| Formula | Symmetry | Method | Remark | Elongation of the equilibrium shape | Flatness of the equilibrium shape | Mean surface energy of the equilibrium shape [J/m²] | Formation energy of a 5 nm particle [eV per atom] | Sphericity of the equilibrium shape |
|---|---|---|---|---|---|---|---|---|
| cubic Fe₁₀AlB₃ | Fm3̄m, #225 | DFT (r2SCAN) | with most of the surface rearranged | 1 | 1 | 2.38 | 0.073 | 0.98 |